Computed values

[r2SCAN+rVV10] MnSn2SbSe5 in Cmc21: mean Bader charge (Mn) = 1.13 e, mean Bader charge (Sn) = 0.93 e, mean Bader charge (Sb) = 1.02 e, mean Bader charge (Se) = -0.80 e
[r2SCAN+rVV10] Eu2SeI2 in R-3m: effective density of valence states at 300 K = 3.3e+20 per cm³, distance to the next valence band of its spin = 0.00 eV, distance to the valence top of the other spin = 2.53 eV
[r2SCAN+rVV10] SrRhBi in Pnma: mean Bader basin volume (Sr) = 18.9 Å³, mean Bader basin volume (Rh) = 25.7 Å³, mean Bader basin volume (Bi) = 29.6 Å³
[r2SCAN] TiAu4Al in Cmmm: plasma frequency = 3.50 eV, rms Fermi velocity = 6.07 ×10⁵ m/s, resistivity times mean free path = 26.2 ×10⁻¹⁶ Ω m², lowest plasma frequency = 3.00 eV, highest plasma frequency = 3.92 eV, resistivity times mean free path along best axis = 23.1 ×10⁻¹⁶ Ω m²
[r2SCAN+rVV10] YTeSe in Immm: states at the Fermi level per eV per atom of its element (Y 4d) = 0.055, states at the Fermi level per eV per atom of its element (Te 5s) = 0.021, states at the Fermi level per eV per atom of its element (Te 5p) = 0.33, states at the Fermi level per eV per atom of its element (Se 4p) = 0.088
[r2SCAN] Li6CdIn in Amm2: wavelength (dip in reflectance) = 520 nm, reflectance (dip in reflectance) = 62 %
[r2SCAN] Sc4Pb2N in I4/mmm: formation energy = -1.05 eV per atom
[r2SCAN+rVV10] C12H10Cl2HgN4O2 in P2/c: electron effective mass = 2.60 electron masses